r2SCAN predicts that C on O's site next to Y on Hf's site in HfO2 (Pca21) (charge 0, at a 4-fold site of O, C1 symmetry, atom: the defect's C, with 1 O, 3 Hf and 1 Y as neighbours) has an ω_E (stiffest axis, all other atoms clamped) of 736 cm^-1, an Einstein-oscillator wavenumber ν̃_E for one atom vibrating along its second-stiffest axis in an otherwise rigid lattice of 642 cm^-1 and an Einstein-oscillator wavenumber ν̃_E for one atom vibrating along its axis of smallest force constant in an otherwise rigid lattice of 482 cm^-1.